orthorhombic Ta3S2 (Aem2), relaxed using the r2SCAN functional, c the shortest axis and b the longest by r²SCAN + spin-orbit coupling + Boltzmann transport with a constant mean free path (remark: the same calculation in r2SCAN missed its lab check; its Fermi surface is small, so slight doping could change this greatly; so anisotropic that a polycrystal's value can lie far from the mean) → effective carrier density derived from the magnitude of the averaged Hall coefficient at 295 K 0.174 ×10²² cm⁻³, μH(295 K) per nm of mean free path 1.06 cm² V⁻¹ s⁻¹
clean, unfunctionalized surface of amorphous Al2O3, reaction [C4H12NSi]* + MoCl5 → Cl* + [C4H12NSi]MoCl4* at a full inhibitor layer of (dimethylamino)trimethylsilane (bound by SiMe3(NMe2) → SiC4H12N* + CH3*; 0.9 per nm²), 1.11 nm² supercell by rev-vdW-DF2//r²SCAN+rVV10 (remark: not checked against measurements; in the adsorbed product the ligand only bridges to the surface; one patch of a glass that a learned potential made) → reaction energy from the separated reactants to the adsorbed products -0.20 eV
ferroelectric orthorhombic hafnium(IV) oxide, Sr substitutional on Hf by r²SCAN with HSE06 band edges + a polaron self-interaction correction (remark: a charge may not be stable; the host's gap may be too narrow; the carriers probably lie mostly on the host's atoms) → charge-state transition level (2+/1−) referenced to the VBM 0.59 eV, charge-state transition level (2+/1−) under the CBM 5.49 eV
Al-terminated Al3Ta(110) surface with one Al atom at 1.1 Å depth replaced by Ge by RPBE on rescaled rev-vdW-DF2 geometries (remark: the same calculation in rev-vdW-DF2 missed its lab check on pure metals) → Ge-for-Al substitution energy vs. solid germanium and aluminum 0.28 eV, segregation energy relative to the equivalent site 4.0 Å below the surface (negative if this site is favored) -0.19 eV
gas-phase formation of WO(NH2NH)Cl3 and HCl from WOCl4 and N2H4 by protonolysis by r²SCAN-D4//ωB97X-D3(BJ) (remark: the same calculation in ωB97M-V missed its lab check on activation energies) → activation enthalpy at 298 K relative to the separated reactants on the singlet surface -20.8 kJ mol⁻¹
Ge-doped rocksalt GaN with Ge on 18.8% of cation sites and charge-compensating cation vacancies on 6.25%, zero stress, one Ga36Ge9N48 special quasirandom structure (SQS) by r²SCAN+rVV10 → average AIM (Bader) charge of Ga 1.76 e, average AIM (Bader) charge of Ge 2.13 e, average AIM (Bader) charge of N -1.72 e
ZnO:In (P63mc, [In] = 2.6×10²¹ cm⁻³, 6.25% of Zn sites), periodic dopants in the neutral charge state, lattice vectors of the r2SCAN-relaxed undoped host, spin-orbit effects omitted by r2SCAN (remark: not checked against measurements) → host-core-aligned shift of the valence band maximum (VBM) with doping -0.017 eV, unfolded spectral weight of the valence band maximum 86 %, indium character of the valence band edge 0.1 %, energy shift of the bottom of the conduction band on doping, with the cores of the host atoms lined up -0.318 eV, unfolded spectral weight of the conduction band minimum 96 %, percentage contribution of indium to the conduction band minimum (CBM) 12 %
ionizing electron–Ti(OH)4 collision producing Ti(OH)3 + OH⁺ + 2e in the gas phase by PBE0-D3(BJ)//ωB97X-D3(BJ) (remark: not checked against measurements) → thermochemical threshold Eth(0 K) 17.34 eV
HfO2/SiO2 on (001) Si0.75Ge0.25 coherently strained to silicon, added P atom (bonded to 1 O at 1.66 Å, 1 Si at 2.29 Å and 1 Ge at 2.33 Å; 0.5 Å into the Si0.75Ge0.25 from the Si0.75Ge0.25/SiO2 interface at the channel's upper face) at a Si dangling bond (backed by one Ge, one O and one Si) with P in place of the Si (charge 0; 0.5 Å into the Si0.75Ge0.25 from the Si0.75Ge0.25/SiO2 interface at the channel's upper face) in a stack by HSE06 ΔSCF (remark: atoms' shifts narrowly missed their lab check; one small model of the interface; the alloy is an ordered stand-in) → phosphorus 2p3/2 core-electron binding energy (ref. Si0.75Ge0.25 VBM, single-line experimental calibration) 129.74 eV
InGaZnO4 (amorphous, quench rate = 3 K/ps), In atom (bonded to 6 O; 3.88 Å from the defect) at an O vacancy (charge 0; the missing O was bonded to 1 Ga and 2 Zn; nearest metals Ga at 1.4 Å, Zn at 1.8 Å, Zn at 1.9 Å, Ga at 2.9 Å and Ga at 3.0 Å) by r2SCAN (remark: such values missed their lab check, which had only other elements; a learned potential made the glass) → ¹¹⁵In NQCC (C_Q) 186 MHz, electric-field-gradient (EFG) asymmetry η 0.81
gaseous AlH(NEt2)⁺, singlet, cation of: (diethylamido)hydridoaluminium by ωB97X-D3(BJ) → Hirshfeld atomic charge of Al 0.76 e, Hirshfeld charge on the terminal H atom bonded to the central Al -0.07 e, stockholder (Hirshfeld) charge of the diethylamido ligand 0.31 e
HfF4(100) facet, reaction Hf* + 4 F* + HCl(g) → Hf vacancy + HfF3Cl(g) + HF(g) at a top Hf atom (originally bonded to 6 F), 1.52 nm² surface cell by rev-vdW-DF2//r²SCAN+rVV10 (remark: r2SCAN+rVV10 missed its lab check on which materials etch) → total reaction energy per atom removed 2.90 eV
tetragonal moly disilicide (MoSi2) (I4/mmm), freestanding nanowire (growth direction [110], diameter 0.47 nm), modeled as a periodic Mo2Si4 cell of 6 atoms by RPBE on rescaled r²SCAN geometries (remark: partly reconstructed from the ideal cut; functionals differ widely on its moments; its moments gain little, and may vanish with more k-points) → highest atom-resolved magnetic moment 0.00 μB
gas-phase reaction MoO2Br2 + Si(OH)2(OSiH3)2 → MoO2(OSi(OH)(OSiH3)2)Br + HBr, second reactant: a molecular model of a geminal silanol; surface modeled: silica by ωB97M-V//ωB97X-D3(BJ) (remark: not checked against measurements) → enthalpy of reaction at 298 K -0.6 kJ mol⁻¹, ΔG_rxn (100 °C, 1 bar) 16.4 kJ mol⁻¹, ΔG_rxn (200 °C, 1 bar) 21.5 kJ mol⁻¹, ΔG_rxn (300 °C, 1 bar) 26.7 kJ mol⁻¹, ΔG_rxn (400 °C, 1 bar) 31.8 kJ mol⁻¹
1:1 reaction of aqueous [MoO2(PO4)(OH)(H2O)]²⁻ with dissolved H3PO4 yielding [MoO2(HPO4)(H2PO4)(OH)(H2O)]²⁻, ligand, in any protonation state: phosphate by LC-ωPBE-D3(BJ)/SMD//B3LYP-D4 with no outer waters (remark: not checked against measurements, and ωB97M-V/SMD's mean absolute error on binding constants is 8.1 log units) → decadic logarithm of Keq at 25 °C 7.1
surface-bound Al(C2H5)2I on aluminum-terminated Al3Ti(110) by RPBE//rev-vdW-DF2 (remark: the same calculation in rev-vdW-DF2 missed its lab check; some starts fell apart, so it may be short-lived) → energy of adsorption (negative = exothermic) -0.30 eV, ΔE_form (ref. Al(s), CH4(g), HI(g), H2(g)) 1.93 eV
two H trapped at one O vacancy in amorphous In–Zn–O with an In:Zn cation ratio of 1:3, EF at the CBM, chemical potentials referenced to ½O2 and ½H2 by HISS (remark: a learned potential made the glass; not checked against measurements) → site-to-site standard deviation of the formation energy in charge state +2 0.40 eV, site-to-site standard deviation of the formation energy in charge state 0 0.32 eV
AuAl (P21/m), stoichiometric crystal, cell with β = 92° by r²SCAN + transition-state theory with r²SCAN vibrations (remark: this method missed its lab check on diffusion in compounds; a lower path may exist) → Arrhenius activation energy at 300 °C of the net-transport (not tracer) diffusivity of Au (across (100)) 2.10 eV, log10 of the net-transport (not tracer) diffusivity of Au in cm²/s at 100 °C (across (100)) -29.1, log10 of the net-transport (not tracer) diffusivity of Au in cm²/s at 300 °C (across (100)) -19.2, log10 of the net-transport (not tracer) diffusivity of Au in cm²/s at 400 °C (across (100)) -16.5, Arrhenius prefactor of the gold net-transport diffusion coefficient perpendicular to (100) 0.2 cm²/s, activation volume of the net-transport (not tracer) diffusivity of Au (across (100)) 0.99 atomic volumes
bare Mo(110), Mo(CO)6 adsorbed on a full inhibitor layer of benzotriazole (bound by benzotriazole → C6H5N3*; 2.0 per nm²), less one molecule per cell,, 1.54 nm² cell by transition-state theory on r²SCAN+rVV10 (remark: not checked against measurements; the adsorbed molecule has taken so much charge that it has all but reacted; with estimated vibrations) → Arrhenius activation energy of molecular desorption at 250 °C 5.47 eV, log10 of the pre-exponential for desorption of the adsorbed molecule without reaction, in s⁻¹, at 250 °C 20.5, log10 of the rate coefficient for molecular desorption in s⁻¹ at 150 °C -44.7, log10 of the rate coefficient for molecular desorption in s⁻¹ at 250 °C -32.2, log10 of the rate coefficient for molecular desorption in s⁻¹ at 350 °C -23.7
alpha-quartz silicon(IV) oxide (P3_221), Si vacancy complexed with an As substitutional on Si, charge 0, spin 1/2, about C1 symmetry, nucleus: O with 1 O at 1.33 Å and 1 Si at 1.69 Å, part of the defect, 1.33 Å from the atom with the most spin by r²SCAN on HSE06 geometries → e²qQ/h for ¹⁷O -12.9 MHz, net unpaired spin inside the atomic Voronoi polyhedron 0.272 electrons
Σ3 (112)[1-10] symmetric tilt grain boundary in rock-salt TaC by PBEsol (remark: not checked against measurements) → work of separation (W_sep) 5.02 J/m^2
free-standing (0001) film of 4 cation layers cut from hexagonal (P-3m1) La2O3, indexed with a = 3.9 Å, b = 3.9 Å, c = 6.1 Å, (2×2) slab, each surface with 3 adsorbed H2O per 53 Å² by r²SCAN+rVV10 (remark: not checked against measurements; the film left that phase as it relaxed, and what it became depends on the search; the phase may yet survive in DFT) → cation interlayer relaxation Δd_1,2 vs. bulk (counted from the surface inward, top and bottom averaged) 13.8 %, cation interlayer relaxation Δd_2,3 vs. bulk (counted from the surface inward, top and bottom averaged) 1.3 %
gas-phase reaction [Au(Me-amd)]2 → 2 Au(Me-amd), Me-amd: N,N'-dimethylacetamidinato by a collision-limit estimate on r²SCAN-D4//PBE0-D3(BJ) (remark: not checked against measurements) → log10(k∞,max/s⁻¹) at 200 °C -30.4, log10(k∞,max/s⁻¹) at 300 °C -21.3, log10(k∞,max/s⁻¹) at 400 °C -15.0
amorphous 3:2:1 indium-gallium-zinc oxide, O atom (bonded to 2 In and 2 Ga; 3.76 Å from the defect) at interstitial H (charge +1; as a hydroxyl; nearest metals In at 2.6 Å, Ga at 2.6 Å, In at 2.8 Å, In at 3.1 Å and In at 3.1 Å) by r2SCAN (remark: not checked against measurements; a learned potential made the glass; includes a lasting rearrangement of the glass; without the cell's charged background, about 0.2 eV higher per unit of positive charge; with the core hole its sign may differ) → initial-state O 1s core-level shift (CLS) from the mean O binding energy in the defect-free film -0.05 eV, O 1s BE shift (initial state only, same atom, defective minus pristine) 0.03 eV